formula  space group  theory  result
YSc<sub>2</sub>InN  P4/mmm, No. 123  BEEF-vdW  DOS near E<sub>F</sub> (about ±0.2 eV) 0.508 states/eV per atom
Ti<sub>2</sub>Ru<sub>3</sub>IrAl<sub>2</sub>  I-4m2, No. 119  GGA-PBEsol  DOS near E<sub>F</sub> (about ±0.2 eV) 0.519 states/eV per atom; G<sub>VRH</sub> 115.7 GPa; VRH Young's modulus 298.4 GPa; C11 387.7 GPa; C12 163.8 GPa; C13 157.8 GPa